DFT results

[DFT (r2SCAN)] Pb3 Rb2 Te5 (C2/m, monoclinic): mean distance from the Pb site to its first shell of neighbours = 3.108 Å
[DFT (r2SCAN)] Fe1 Hf5 Zn4 (P4/mmm, tetragonal) (remark: without LO-TO splitting): top optical phonon = 203 cm⁻¹